* Heusler TiCo2Al (space group Fm-3m): SOGGA magnetic moment 0.24 μB/atom [experimental value: saturation moment per atom = 0.177 μB (L2_1)]
* Pt3Ni2Au (space group P4/mmm): DFT-r2SCAN magnetic moment 0.48 μB/atom
* MnCo2AuN (space group P4/mmm), using the MnCo2CuN cell parameters: DFT-HSE06 magnetic moment 1.48 μB/atom
* CoPd7 (space group I4/mmm): DFT-HSE06 magnetic moment 0.61 μB/atom
* Mg3NiO4 (space group Pm-3m), [110] axis strained uniaxially by +3%: SCAN+rVV10 magnetic moment 0.00 μB/atom
* Ni2Pt (space group P-3m1): DFT-PBEsol magnetic moment 0.55 μB/atom
* CrRh2Sn (space group I4/mmm), [110] axis strained uniaxially by +2%: DFT-PBEsol magnetic moment 0.00 μB/atom
* CuV2O6 (space group P-1), [001] axis strained uniaxially by +0.5%: HSEsol magnetic moment 0.11 μB/atom